Computed values

PBE gives SnPtS2Se2 (C2/m) (remark: doubtful: the gap is so narrow that the bands may be inverted) a conduction-band effective mass of 0.44 mₑ.
PBEsol predicts that the (11-20) surface of BAlN2 (P3m1) (4.3 Å film) has an ionization energy of 4.97 eV.
PET-OMAD-S+D3(BJ) (machine-learned potential) gives HfSn2S6 (C2/m) an incompressibility of 42 GPa.
PBE gives Bi at the Te position (BiTe) (site 3 of 5) in ordered W0.5Mo0.5Se0.75Te1.25 (Pm) (substitution level 1/10) (remark: doubtful: it includes the strain energy of another functional's geometry) a substitutional energy of 1.18 eV.
rSCAN gives a two-dimensional (2D) nanosheet of HfSSe (P3m1) (4-layer-thick film) (remark: doubtful) an E_vac − E_CBM of 5.12 eV.
HSEsol gives the (101) surface of SrBaH4 (P4/mmm) (10.6 Å film) a computed E_g of 2.17 eV.
HSEsol predicts that a neutral Te-on-Ge antisite (next to 6 Te) in SnGe2SeTe2 (P3m1) (24-atom cell) (remark: doubtful) has a cell spin magnetic moment of 2 Bohr magnetons and a maximum local spin moment of 0.553 Bohr magnetons.
MACE-MPA-0 (machine-learned potential) predicts that the (11-20) surface plane of ordered AlP0.5As0.5 (P3m1) (3.9 Å thick film) has a specific surface energy of 0.62 J/m2.
SCAN gives ordered In0.8Ga0.2P0.4Sb0.6 (Cm) a computed E_g of 0.00 eV.
SevenNet-l3i5 (machine-learned potential) predicts that Ga2Al2As3P (Fmm2) has a mean atomic volume of 22.9 Å³/atom.
MACE-MPA-0+D3(BJ) (machine-learned potential) gives ordered Si0.5Ge0.5O2 (C2221) an excess enthalpy over a mechanical mixture of P41212 SiO2 and P41212 GeO2 of 10.63 meV/atom.
PBEsol+D3(BJ) predicts that Sn substituting for As in SrAuAs (Cmcm) (under +3% of biaxial strain in the (10-10) plane (on the ordered crystal's own axes), 1 in 8) (remark: doubtful: it includes the strain energy of another functional's geometry) has a substitutional energy of 0.36 eV.